Computed values

We ran DD-PBE0 on HSE06 geometries on a vacant As site in zinc-blende GaAs (space group F4̄3m) (charge +2, spin 1/2, about C3v symmetry, nucleus: As with 4 Ga at 2.45 to 2.46 Å, 6.03 Å from the atom with the most spin, mean of 6 alike) (remark: this charge is never the stable one; the sign means little, as η is near 1) and found that its eQV_zz/h at the ⁷⁵As nucleus is 9.03 MHz.